Calculated properties

With HSE06 hybrid DFT, we obtain for MgZnBiSbN4 in No. 7 (biaxial ε_∥ = -1%, (001) plane) an onset of the high-absorption region (α ≥ 10/μm) of 2.408 eV, a R at 589 nm of 27.57 %, a refractive index n (λ = 589 nm) of 3.211, a k (589 nm) of 0.005, a refractive index n (λ = 193 nm) of 2.158 and a k (193 nm) of 1.488. With DFT (PBEsol), we obtain for SmSF in No. 129 (4 GPa) a magnetic moment of 1.67 Bohr magnetons per atom. With HSE06 hybrid DFT, we obtain for C6H16I2N2Pd in C2/c a calculated smallest direct gap of 2.677 eV and an orientationally averaged effective hole mass (harmonic average) of 2.095 m_0. Calculations on C4H7BrClNS2 in No. 9 with HSE06+D3 yield a V/N of 13.3 Å3/atom. Calculations on CaSnTeO6 in P312 (+1% uniaxial strain along [1-100]) with MACE-MPA-0 (machine-learned potential) yield an energy relative to the unstrained structure of 0.723 meV/atom and a σ_uniaxial (tensile > 0) of 1.657 GPa. Calculations on Ba2CaMnO6 in No. 225 with HSE06 hybrid DFT yield a largest local magnetic moment (spin contribution) of 2.942 μB. With SevenNet-l3i5 (machine-learned potential), we obtain for FeMn5 in No. 123 a bulk elastic modulus of 259 GPa. Calculations on Ni5Si in No. 65 with DFT (PBEsol) yield a cell length a of 3.502 Å, a unit-cell edge length b of 10.23 Å, a lattice parameter c of 3.481 Å, a theoretical density of 8.561 g/cc, a mean distance to the closest neighbouring atom of 2.423 Å and a minimum first-shell distance around Si of 2.426 Å. With PET-MAD-S 1.6 (machine-learned potential), we obtain for HfTiZr2Ta4Ge4 in No. 99 a V/N of 18.2 Å3/atom. Calculations on RbInAs in No. 12 with r2SCANh yield a calculated E_gap of 1.09 eV. Calculations on Ge3Si2C in No. 156 ([0001] axis strained uniaxially by +3%) with DFT-LDA yield a near-Fermi-level density of states (DOS, window half-width ≈ 0.4 eV) of 0.175 states/eV per atom. With r2SCAN meta-GGA, we obtain for BaAg2GeSSe3 in No. 8 a calculated E_gap of 0.53 eV.